{"formula": "Au2EuCaGe2", "sg": "Imm2", "xc": "r²SCAN", "ρλ product along the least favorable axis [×10⁻¹⁶ Ω m²]": 40.6, "spin polarization P of the electric current [%]": 11}
{"formula": "Zn9Ni3La", "sg": "C2/m", "xc": "r²SCAN", "position of the reflectivity dip [nm]": 580, "reflectivity at the bottom of the spectral dip [%]": 56}